DFT results

Hf3Pd12Ga (P4/mmm) by r2SCAN → C_abs/V of a small sphere in water (400–700 nm) 8.0 μm²/μm³, C_abs/V of a small sphere in water (700–1350 nm) 2.3 μm²/μm³
CrFe2 (I4/mmm) by r2SCAN → C_abs/V of a small sphere in water (400–700 nm) 8.6 μm²/μm³, C_abs/V of a small sphere in water (700–1350 nm) 4.3 μm²/μm³